First-principles data

Within PBEsol+DMFT, Cs₂RbCrF₆ (Fm3̄m) is found to have a largest paramagnetic-state d-shell local moment at long times of 2.927 μB and a maximum short-time (τ = 0) d-shell moment of 3.010 μB.

A neutral Mg vacancy in MgHg3Te4 (Pmn21) (32-atom cell, from the pure elements) was studied in r2SCAN meta-GGA, where its defect formation enthalpy ΔH_f equals 3.35 eV.

RbAuS₂O₈ (P1̄) was studied in r2SCAN meta-GGA, where its calculated HOMO-LUMO gap equals 2.225 eV.

A neutral vacant potassium site (VK) in KBaSb (P31m) (27-atom supercell) was studied in r2SCAN meta-GGA (remark: doubtful: the moment doesn't fit the electron count, so bands are partly filled on this k-mesh), where its calculated largest gap near E_F equals 1.052 eV and its calculated HOMO-LUMO gap equals 0.000 eV.